DFT results

Q: What does B3LYP-D4/C-PCM with 12 explicit outer waters give for [FeF₃(H₂O)₃]⁰(aq) (octahedrally coordinated, sextet spin state)?
A: The mean bond length from Fe to F is 1.915 Å, the mean bond length from Fe to water is 2.110 Å, the number of hydrogen bonds donated to the outer waters is 6 and the number of hydrogen bonds accepted from the outer waters is 5.